Simulation summary

harmonic transition-state theory on RPBE//rev-vdW-DF2 predicts that *NiCl$_{2}$ + *Zn → *NiCl + *ZnCl on Ni(111) (remark: close to its periodic image, so may depend on the cell's size) has a log10 of the forward rate coefficient in s⁻¹ per surface site at 200 °C, for unit coverages of the reactants of 8.5, a log10 of the forward rate coefficient in s⁻¹ per surface site at 300 °C, for unit coverages of the reactants of 9.3, a log10 of the forward rate coefficient in s⁻¹ per surface site at 400 °C, for unit coverages of the reactants of 9.8 and a base-10 logarithm of the per-site reverse rate constant in s⁻¹ at 300 °C and unit coverages of 7.5. RPBE//rev-vdW-DF2 predicts that IrCl(CO)3 adsorbed on Al/Ir-terminated IrAl(110) precovered with 3.9 Al per nm² (1.02 nm² cell) (remark: the same calculation in rev-vdW-DF2 missed its lab check on clean surfaces; an adsorbed state may be short-lived; it may split as it lands) has an adsorption energy (negative values indicate binding) of -2.05 eV. HSE06-D3(BJ)//r2SCAN+rVV10 gives a neutral Sb atom on Si's site in hydrogen-covered Si(001) (2×1 reconstruction, lateral strain +1.5%) (periodic cell with a 2.44 nm² cross section) (remark: r2SCAN+rVV10 missed its lab check; a state is metallic, and so sensitive to the k-mesh; its electronic state is in doubt) a segregation energy from the ninth atomic layer to the top atomic layer (negative if favourable) of 0.34 eV, a segregation energy from the ninth atomic layer to the second atomic layer, negative if favorable of -0.06 eV, a ΔE$_{seg}$, 9th-to-3rd-layer inter-row site, negative = favorable of -0.10 eV, an E(layer 3, under a dimer row) − E(layer 9), negative if favorable of 0.07 eV, an E$_{seg}$ (9th → 4th atomic layer, between the dimer rows), negative when favorable of -0.11 eV and an E(layer 4, under a dimer row) − E(layer 9), negative if favorable of 0.09 eV. rev-vdW-DF2 gives Rh(Me-amd)(CO)2 adsorbed on Rh(111) precovered with 10.2 O per nm² (1.57 nm² cell, Me-amd: N,N'-dimethylacetamidinate) (remark: this method missed its lab check on clean surfaces) an adsorption energy (negative values indicate binding) of -1.79 eV. r²SCAN predicts that an O atom (bonded to 1 Ga and 3 Zn; 2.79 Å from the defect) at an O vacancy with one H 4.4 Å away (charge +1; as H on metal; the missing O was bonded to 2 Ga and 1 Zn; the metals nearest to the vacant site are Ga at 1.8 Å, Ga at 2.0 Å, Zn at 2.7 Å, Zn at 2.9 Å and Zn at 3.2 Å) in a-InGaZnO$_{4}$ (cooling rate 3 K/ps) (remark: not checked against measurements; a learned potential made the glass; without the cell's charged background, about 0.2 eV higher per unit of positive charge; with the core hole its sign may differ) has a ΔE$_{B}$(O 1s, initial state) with respect to the pristine-film O average of -0.02 eV and a change in the atom's initial-state O 1s binding energy on introducing the defect of -0.33 eV. transition-state theory with Eckart tunneling on PBE0-D3(BJ)//ωB97X-D3(BJ) gives the gas-phase protolysis Sn(CH3O)2Cl2 + CH3OH → Sn(CH3O)3Cl + HCl (remark: the same calculation in ωB97M-V missed its lab check on rates) a log10 rate constant (cm3 molecule-1 s-1, 100 °C, high-P limit) of -20.3, a log10 rate constant (cm3 molecule-1 s-1, 200 °C, high-P limit) of -19.1, a log10 rate constant (cm3 molecule-1 s-1, 300 °C, high-P limit) of -18.3 and a log10 rate constant (cm3 molecule-1 s-1, 400 °C, high-P limit) of -17.7. r2SCAN+rVV10 predicts that GaMe3 adsorbed on 4H-SiC(000-1), with one H on each top C atom (intact molecule, surface coverage 1.02 nm^-2) (remark: not checked against measurements) has an E$_{ads}$ (negative for stable adsorption) of -0.45 eV. rev-vdW-DF2 predicts that an adlayer of NiCp on Ni/Si-terminated NiSi(010) (axes b < a < c) (simulation cell of 1.73 nm² in the surface plane) has a work function of the adsorbate-covered surface at 0.6 per nm² of 4.42 eV, a mean Bader charge per adsorbate at 0.6 per nm² of -0.80 e, a work function of the adsorbate-covered surface at 1.2 per nm² of 4.07 eV, a mean Bader charge per adsorbate at 1.2 per nm² of -0.95 e, a work function of the adsorbate-covered surface at 1.7 per nm² of 4.16 eV and a mean Bader charge per adsorbate at 1.7 per nm² of -0.49 e.